{"compound": "Ba2NiSi3", "space_group": "P-62m", "method": "r2SCAN-L", "density of electronic states g(E) within roughly 0.4 eV on either side of the Fermi level [states/eV per atom]": 0.364}
{"compound": "Zr2TiVS8", "space_group": "P2/m", "method": "DFT (LDA)", "density of electronic states g(E) within roughly 0.4 eV on either side of the Fermi level [states/eV per atom]": 0.360, "spin polarization around the Fermi energy [%]": 62.71, "maximum spin magnetic moment on a single atom [Bohr magnetons]": 1.251}
{"compound": "Ba5Sr4Ca4", "space_group": "P-1", "system": "substitutional Mg impurity at the Sr site (Mg_Sr), on 1 of 8 sublattice sites", "method": "r2SCAN+SOC", "density of electronic states g(E) within roughly 0.4 eV on either side of the Fermi level [states/eV per atom]": 1.326}
{"compound": "Y8AsP3Te4", "space_group": "R-3m", "system": "substitutional Lu impurity at the Y site (Lu_Y) (next to 1 As, 2 P and 3 Te), on 1 of 16 sublattice sites", "method": "DFT-HSE06", "density of electronic states g(E) within roughly 0.4 eV on either side of the Fermi level [states/eV per atom]": 0.302}
{"compound": "Eu5Pd2", "space_group": "C2/c", "method": "DFT-r2SCAN", "density of electronic states g(E) within roughly 0.4 eV on either side of the Fermi level [states/eV per atom]": 2.817, "spin polarization around the Fermi energy [%]": 83.24, "maximum spin magnetic moment on a single atom [Bohr magnetons]": 6.617}
{"compound": "TiMo3S2Se6", "space_group": "Cm", "system": "substitutional Cl impurity at the S site (Cl_S) (next to 1 Mo and 2 Ti), on 1 of 4 sublattice sites", "method": "HSE06+D3(BJ)", "density of electronic states g(E) within roughly 0.4 eV on either side of the Fermi level [states/eV per atom]": 0.140}
{"compound": "Cd3HgS4", "space_group": "Pm-3m", "method": "DFT-PBEsol", "density of electronic states g(E) within roughly 0.4 eV on either side of the Fermi level [states/eV per atom]": 0.165}
{"compound": "Ca3Ag4Al7", "space_group": "P-1", "method": "HSE03", "density of electronic states g(E) within roughly 0.4 eV on either side of the Fermi level [states/eV per atom]": 0.330}
{"compound": "FePtPdCu", "space_group": "I-4m2", "system": "neutral Pd vacancy (V_Pd), supercell size: 32 atoms", "method": "DFT-PBEsol", "density of electronic states g(E) within roughly 0.4 eV on either side of the Fermi level [states/eV per atom]": 0.603, "spin polarization around the Fermi energy [%]": -46.00, "net spin magnetic moment per cell [Bohr magnetons]": 30.61, "maximum spin magnetic moment on a single atom [Bohr magnetons]": 3.219}
{"compound": "La6Rh2CoPt", "space_group": "R3", "method": "DFT-HSE06", "density of electronic states g(E) within roughly 0.4 eV on either side of the Fermi level [states/eV per atom]": 0.559}
{"compound": "Mg2LaPd", "space_group": "Cmcm", "method": "r2SCAN+rVV10", "density of electronic states g(E) within roughly 0.4 eV on either side of the Fermi level [states/eV per atom]": 0.535}
{"compound": "W2TiSi2C5", "space_group": "P3m1", "system": "neutral W vacancy (V_W) (site 1 of 2), supercell size: 40 atoms", "method": "OFR2", "density of electronic states g(E) within roughly 0.4 eV on either side of the Fermi level [states/eV per atom]": 0.357}